First-principles data

Within r²SCAN, InGaZnO4 (R3m) with W on 11.1% of the Ga sites (1.4×10²¹ cm⁻³) (crystal with Ga and Zn in separate layers, periodic array of neutral dopants, at the undoped r2SCAN lattice, site symmetry m) (remark: not checked against measurements; the cell's shape limits the site symmetry; another form is close in energy, and other methods may prefer it) is found to have an interatomic distance from W averaged over its first nearest neighbors (1NN) of 1.981 Å, a shortest W nearest-neighbor distance of 1.923 Å, a longest W nearest-neighbor bond length of 2.078 Å, an off-site displacement of the tungsten atom of 0.01 Å and a mean NN distance dNN of the replaced atom (undoped host) of 1.932 Å.